First-principles data

AlPd4MgSc2 [R-3m]; r²SCAN; interband ε2 (0.5 eV) 57; interband ε2 (0.75 eV) 48; interband ε2 (1 eV) 26; interband ε2 (1.25 eV) 9.7; interband ε2 (1.5 eV) 4.8; interband ε2 (2 eV) 6.1
Cu3Zr [Fm-3m]; r²SCAN; interband ε2 (0.5 eV) 87; interband ε2 (0.75 eV) 33; interband ε2 (1 eV) 20; interband ε2 (1.25 eV) 15; interband ε2 (1.5 eV) 12; interband ε2 (2 eV) 9.9
Pd3V2 [I4/mmm]; r²SCAN; interband ε2 (3 eV) 19; interband ε2 (5 eV) 8.0
La2Y2Pt3 [I213]; r²SCAN; interband ε2 (3 eV) 5.9; interband ε2 (5 eV) 8.4
ZnCo2MnC [P4/mmm]; r²SCAN; interband ε2 (0.5 eV) 35; interband ε2 (0.75 eV) 33; interband ε2 (1 eV) 25; interband ε2 (1.25 eV) 16; interband ε2 (1.5 eV) 14; interband ε2 (2 eV) 17
SnAlRu2 [P4/mmm]; r²SCAN; interband ε2 (0.5 eV) 24; interband ε2 (0.75 eV) 6.6; interband ε2 (1 eV) 3.1; interband ε2 (1.25 eV) 2.4; interband ε2 (1.5 eV) 4.0; interband ε2 (2 eV) 8.6
HoH2 [Fm-3m]; r²SCAN; interband ε2 (3 eV) 7.3; interband ε2 (5 eV) 4.6
LaPdAuSn [P-3m1]; r²SCAN; interband ε2 (0.5 eV) 86; interband ε2 (0.75 eV) 35; interband ε2 (1 eV) 16; interband ε2 (1.25 eV) 8.9; interband ε2 (1.5 eV) 7.9; interband ε2 (2 eV) 11
Ti4CSb2N [P-3m1]; r²SCAN; interband ε2 (0.5 eV) 53; interband ε2 (0.75 eV) 37; interband ε2 (1 eV) 42; interband ε2 (1.25 eV) 30; interband ε2 (1.5 eV) 25; interband ε2 (2 eV) 18
Sc2C [R-3m]; r²SCAN; interband ε2 (0.5 eV) 16; interband ε2 (0.75 eV) 17; interband ε2 (1 eV) 14; interband ε2 (1.25 eV) 12; interband ε2 (1.5 eV) 13; interband ε2 (2 eV) 10
ZrPd8Cu2 [C2/m]; r²SCAN; interband ε2 (0.5 eV) 63; interband ε2 (0.75 eV) 54; interband ε2 (1 eV) 52; interband ε2 (1.25 eV) 49; interband ε2 (1.5 eV) 39; interband ε2 (2 eV) 25
Zn2Ag3Ba2 [Cmcm]; r²SCAN; interband ε2 (3 eV) 5.4; interband ε2 (5 eV) 3.2
AgIrSc2C [P4/mmm]; r²SCAN; interband ε2 (3 eV) 8.4; interband ε2 (5 eV) 7.8
Nb3Zr [Immm]; r²SCAN; interband ε2 (0.5 eV) 81; interband ε2 (0.75 eV) 57; interband ε2 (1 eV) 49; interband ε2 (1.25 eV) 32; interband ε2 (1.5 eV) 21; interband ε2 (2 eV) 14
Zn6Hf2Mg [P6/mmm]; r²SCAN; interband ε2 (0.5 eV) 67; interband ε2 (0.75 eV) 37; interband ε2 (1 eV) 36; interband ε2 (1.25 eV) 36; interband ε2 (1.5 eV) 26; interband ε2 (2 eV) 21
Be17Nb2 [R-3m]; r²SCAN; interband ε2 (0.5 eV) 39; interband ε2 (0.75 eV) 45; interband ε2 (1 eV) 35; interband ε2 (1.25 eV) 28; interband ε2 (1.5 eV) 20; interband ε2 (2 eV) 19
SnRhMg3 [Cmcm]; r²SCAN; interband ε2 (3 eV) 15; interband ε2 (5 eV) 6.5
Rh2NiYSi2 [Imma]; r²SCAN; interband ε2 (0.5 eV) 38; interband ε2 (0.75 eV) 32; interband ε2 (1 eV) 26; interband ε2 (1.25 eV) 25; interband ε2 (1.5 eV) 24; interband ε2 (2 eV) 19
Pt2Fe3 [P4/mmm]; r²SCAN; interband ε2 (0.5 eV) 31; interband ε2 (0.75 eV) 33; interband ε2 (1 eV) 21; interband ε2 (1.25 eV) 21; interband ε2 (1.5 eV) 23; interband ε2 (2 eV) 27
ZrLa4N5 [I4]; r²SCAN; interband ε2 (0.5 eV) 12; interband ε2 (0.75 eV) 2.9; interband ε2 (1 eV) 2.4; interband ε2 (1.25 eV) 1.1; interband ε2 (1.5 eV) 1.1; interband ε2 (2 eV) 2.2
Al2RhFe [I4/mmm]; r²SCAN; interband ε2 (3 eV) 9.9; interband ε2 (5 eV) 8.6
AmOCl [P4/nmm]; r²SCAN; interband ε2 (3 eV) 0.28; interband ε2 (5 eV) 2.1
ZnPdHfMg [F-43m]; r²SCAN; interband ε2 (0.5 eV) 45; interband ε2 (0.75 eV) 60; interband ε2 (1 eV) 41; interband ε2 (1.25 eV) 32; interband ε2 (1.5 eV) 16; interband ε2 (2 eV) 9.2
PbMgCa [Pnma]; r²SCAN; interband ε2 (3 eV) 18; interband ε2 (5 eV) 5.6